Calculated properties

- baddeleyite-type hafnia, missing O atom next to a Ca-on-Hf substitution (v_{O}–Ca_{Hf}), charge -1, spin 1/2, on the O site with 3 Hf at a mean 2.08 Å, about C1 symmetry, nucleus: Hf with 6 O at 2.03 to 2.22 Å, with the most spin: PBEsol on HSE06 geometries (remark: hardly checked against measurements for such a metal; the orbital term is left out, and may be large; the isotropic part lacks core polarization) ¹⁷⁷Hf Fermi contact hyperfine interaction 212 MHz, ¹⁷⁷Hf dipolar HFC A_dip (A∥ = A_iso + 2A_dip) 14.9 MHz